Computed values

spin-polarised G0W0 from r2SCAN+U run on perovskite TlCrO3, start: r²SCAN+U finished: margin from the conduction edge up to the lowest empty d level by G0W0 from r2SCAN+U = 2.48 eV
spin-polarised G0W0 from r2SCAN+U run on vanadium molybdenum oxide (V3MoO6) (R3, No. 146), start: r²SCAN+U finished: margin from the conduction edge up to the lowest empty d level by G0W0 from r2SCAN+U = 0.00 eV